{"formula": "Ba2SrS3", "sg": "P-3m1", "xc": "WC", "remark": "without LO-TO splitting", "maximum zone-center phonon frequency (no LO-TO splitting) [1/cm]": 248}
{"formula": "Hf₂GaC", "sg": "R3m, no. 160", "xc": "RPA@r2SCAN", "formation enthalpy [eV atom⁻¹]": -0.77}